Computed values

Q: What does HSE06 + SOC give for hole-type charge carriers in cubic TiRuRhAl [F-43m]?
A: The Seebeck coefficient S at room temperature and doping concentration 1e+18 cm⁻³ is 410 uV/K, the Seebeck coefficient S at room temperature and doping concentration 1e+19 cm⁻³ is 228 uV/K, the Seebeck coefficient S at room temperature and doping concentration 1e+20 cm⁻³ is 95 uV/K and the Seebeck coefficient S at room temperature and doping concentration 1e+21 cm⁻³ is 25 uV/K.

Task: estimate the r²SCAN result for tetragonal Ca3Cu2O4Cl2 [I4/mmm] (remark: without LO-TO splitting).
Answer: top zone-centre optical mode 615 cm^-1